According to PET-OMat-S (machine-learned potential), the nickel bismuth telluride Ni₃Bi₂Te₂ (space group C2/m, #12) has a GH of 30.22 GPa, a Young's modulus (Voigt–Reuss–Hill average) of 79.85 GPa, a VRH Poisson's ratio of 0.321, a polycrystalline P-wave velocity of 3.470 km/s, a polycrystalline transverse sound velocity of 1.780 km/s and a Debye temperature ΘD from the average sound velocity of 214.7 K.
According to rev-vdW-DF2, TaSe2 (space group Cmce) has a D(E) averaged from about 0.4 eV below to about 0.4 eV above EF of 0.689 states/eV per atom.
According to HSE06, the (001) surface of SbVO4 (space group P21/c) (10.3 Å film) (remark: not the ground state) has a maximum local spin moment of 1.507 Bohr magnetons.
At the r2SCAN level, P substituting for N (site 1 of 2) in Zr3CN2 (space group P-6m2) (1 in 12) shows a substitution energy E_sub of 2.82 eV.
According to r2SCAN, a neutral Ni antisite on the Ti site in intermetallic Sc₂TiNi₉ (space group P4/mmm, #123) (48-atom supercell) has a mean radial shift ⟨Δr⟩ of the defect's first neighbours (negative if inward) of -0.035 angstrom and a max. displacement of host atoms of 0.044 angstrom.
At the r2SCAN+rVV10 level, a neutral vacant F site (next to 1 Cr) in silver chromium gallium fluoride Ag₂CrGaF₈ (space group Cmmm, #65) (24-atom cell, chemical potentials of the pure elements) shows a formation energy E_f of 4.69 eV.
At the PET-OMat-S (machine-learned potential) level, a neutral Ti vacancy (site 1 of 4) in ZrNbTi6Si8 (space group P2/m) (32-atom cell, from the pure elements) shows a formation energy E_f of 2.04 eV.
At the PET-MAD-S 1.6 (machine-learned potential) level, intermetallic KBaBi (space group P6₃/mmc, #194) shows a cell volume per atom of 40.8 A^3/atom.